{"compound": "(101) surface of α-cristobalite SiO2 with an areal chlorine density of 4.9 nm⁻²", "system": "(dimethylamino)trimethylsilane adsorbed, supercell area 1.63 nm², p_gas = 10 Pa", "method": "transition-state theory on ωB97M-V//r²SCAN+rVV10", "remark": "not checked against measurements", "log10(equilibrium coverage) of the molecularly adsorbed species at 250 °C, as a fraction of sites and with reactions neglected": -8.8}